Simulation summary

Within SevenNet-l3i5 (machine-learned potential), Sc5Al2P7 (C2/m) is found to have a modulus of rigidity (Hill average) of 32.82 GPa, a VRH-averaged elastic modulus E of 88.63 GPa, a ν_VRH of 0.350, a vL (polycrystal) of 6.619 km s⁻¹, an aggregate shear-wave velocity VS of 3.178 km s⁻¹ and a θD^el of 405.3 K.
Within PET-OMat-S (machine-learned potential), Si7Ge3Sn4 (Imm2) is found to have a modulus of rigidity (Hill average) of 36.63 GPa, a VRH-averaged elastic modulus E of 91.27 GPa, a ν_VRH of 0.246, a Vickers hardness HV from an empirical formula of 5.531 GPa, a vL (polycrystal) of 5.091 km s⁻¹ and an aggregate shear-wave velocity VS of 2.955 km s⁻¹.
Within r²SCAN+D3(BJ), Pb2MgSeTe2 (P3m1) (at a pressure of 3 GPa) is found to have a modulus of rigidity (Hill average) of 30.04 GPa, a VRH-averaged elastic modulus E of 77.95 GPa, an elastic stiffness coefficient c11 of 97.48 GPa, an elastic stiffness coefficient c12 of 40.91 GPa and an elastic stiffness coefficient c13 of 51.85 GPa.
Within PET-MAD-S 1.6 (machine-learned potential), K2TaBiO6 (P4/mmm) is found to have a modulus of rigidity (Hill average) of 108.4 GPa, a VRH-averaged elastic modulus E of 259.8 GPa, an elastic stiffness coefficient c11 of 363.4 GPa, an elastic stiffness coefficient c12 of 46.43 GPa, an elastic stiffness coefficient c13 of 35.78 GPa and an elastic stiffness coefficient c33 of 332.6 GPa.